DFT results

compound & symmetry & method & result \\
\hline
RuLaC$_{2}$ & P4$_{1}$, no. 76 & r²SCAN & cell volume per atom 15.0 Å³/atom \\
Sn$_{2}$BaO$_{3}$ & C2/c, no. 15 & GGA-PBEsol & harmonic mean of the directional hole effective masses 0.723 mₑ \\
KNa4Br5 & Immm & GGA-PBEsol & compression modulus 20 GPa \\
BiSc$_{4}$Se$_{3}$ & P2/c, no. 13 & r²SCAN & cell volume per atom 22.0 Å³/atom \\